- LiF (100), ligand transfer F* + Al(NMe2)3 → NMe2* + AlF(NMe2)2, which hands NMe2 to a top Li atom (originally bonded to 5 F), 1.18 nm² cell: RPBE//r²SCAN+rVV10 (remark: r2SCAN+rVV10 missed its lab check on barriers; a higher saddle may lie on the way; a lower path may exist; a surface atom is also pulled from its site; the product has a lower form; the saddle may be that of another motion) overall barrier height with desorption, max(Ej − Ei) for state j after state i 2.37 eV
- fluorinated monoclinic HfO2(-111), with 18.3 F per nm², ligand transfer F* + Htfac → tfac* + HF (tfac = trifluoroacetylacetonate), which hands tfac to a top Hf atom (originally bonded to 5 F and 3 O), 1.31 nm² cell: HSE06-D3(BJ)//r²SCAN+rVV10 (remark: r2SCAN+rVV10 missed its lab check on barriers; includes a rearrangement after desorption; the barrier may be largely the molecule's release from another site; the starting site has a lower form; the surface is metastable, as it has a lower form) overall barrier height with desorption, max(Ej − Ei) for state j after state i 1.61 eV
- SiO₂(101) surface (α-cristobalite) bearing 4.9 OH/nm² as single silanols, reaction O-Mo(NtBu)2(NMe2)* → O-Mo(NtBu)(NMe2)(NH)* + Me2C=CH2 (alkene elimination; following O-H* + Mo(NtBu)2(NMe2)2 → O-Mo(NtBu)2(NMe2)* + HNMe2; the grafted Mo is bonded to one O of the surface), 1.63 nm² cell: r²SCAN+rVV10 (remark: not checked against measurements; a lower path may exist; the path ends above the lowest product, and the step's own rise may be far lower) overall kinetic barrier for reaction and desorption (largest cumulative climb between any state and a later one) 2.24 eV
- nitrogen in-diffusion at the stepped Ir(211) surface, the most weakly bound atom of an adsorbed layer of 9.6 N atoms/nm² (7 per cell), with the others left on the surface, from its most stable site up to 2.15 Å deep to that 2.15 to 4.3 Å deep: r²SCAN+rVV10 on rescaled rev-vdW-DF2 geometries (remark: not checked against measurements) effective barrier for the overall process, ZPE not included 1.81 eV
- bare GaP(110), etch step (*P)2(*PBr)GaBr → the surface without it + GaBr(g) (GaBr leaving; once the site has reacted with 1 Br2), 1.25 nm² cell: r²SCAN+rVV10 (remark: not checked against measurements; a spin crossing wasn't calculated; it's only for a move to another site; the saddle may be that of another motion) overall barrier height with desorption, max(Ej − Ei) for state j after state i 3.17 eV
- HfF4(100), ligand transfer F* + HCOOH → HCOO* + HF, which hands HCOO to a top Hf atom (originally bonded to 6 F), 1.52 nm² cell: r²SCAN+rVV10 (remark: this method missed its lab check on barriers; the product has a lower form) overall barrier height with desorption, max(Ej − Ei) for state j after state i 1.73 eV
- inward diffusion of B at the Al/Co-terminated CoAl(110) surface, 1.5 B atoms/nm², from its most stable site on the surface to that up to 2.15 Å deep: rev-vdW-DF2 (remark: not checked against measurements) effective barrier for the overall process, ZPE not included 1.52 eV, zero-point vibrational energy (ZPVE) correction to the barrier height -0.01 eV, ν0(300 °C) 6.3e+12 s⁻¹
- H in-diffusion at Al/Ru-terminated RuAl(110), 1.3 H atoms/nm², from its most stable site on the surface to that up to 2.15 Å deep: r²SCAN+rVV10 on rescaled rev-vdW-DF2 geometries (remark: not checked against measurements; the slab may have a lower magnetic state) effective barrier for the overall process, ZPE not included 1.10 eV
- amorphous-phase AlOF, ligand transfer F* + AlH(CH3)2 → H* + AlF(CH3)2, which hands H to a top Al atom (originally bonded to 4 F and 2 O), 1.39 nm² cell: HSE06-D3(BJ)//r²SCAN+rVV10 (remark: r2SCAN+rVV10 missed its lab check on barriers; a higher saddle may lie on the way; a lower path may exist; a more strongly bound state lies off this path; one site of one small amorphous model; the barrier may be largely the molecule's release from another site; the ligand ends on another atom; the saddle may be that of another motion; the starting site has a lower form) overall barrier height with desorption, max(Ej − Ei) for state j after state i 2.06 eV
- GaN(0001) with 75 % Cl coverage relative to top-layer Ga, ligand transfer Cl* + Hhfac → hfac* + HCl, which hands hfac to a top Ga atom (originally bonded to 3 N and 2 Cl), 1.05 nm² cell: r²SCAN+rVV10 (remark: this method missed its lab check on barriers; a higher saddle may lie on the way; a lower path may exist; includes a rearrangement after desorption; the polar slab has an unscreened field) overall barrier height with desorption, max(Ej − Ei) for state j after state i 1.21 eV
- InF3(01-12), ligand transfer F* + Ga(NMe2)3 → NMe2* + GaF(NMe2)2, which hands NMe2 to a top In atom (originally bonded to 6 F), 1.17 nm² cell: rev-vdW-DF2//r²SCAN+rVV10 (remark: r2SCAN+rVV10 missed its lab check on barriers; a higher saddle may lie on the way; a lower path may exist; a structure isn't fully relaxed; its electronic state is in doubt; the product has a lower form; the saddle may be that of another motion) overall barrier height with desorption, max(Ej − Ei) for state j after state i 3.54 eV
- diffusion of subsurface Cl toward the Ni/Si-terminated NiSi(111) surface, axes b < a < c, 1.3 Cl atoms/nm², from its most stable site 2.15 to 4.3 Å deep to that on the surface: RPBE on rescaled rev-vdW-DF2 geometries (remark: not checked against measurements; a whole plane shifted sideways, so it may depend on the slab's size; metastable, as a structure with a displaced host atom lies over 1 eV lower; the saddle leads to a state with a displaced host atom) effective barrier for the overall process, ZPE not included 0.02 eV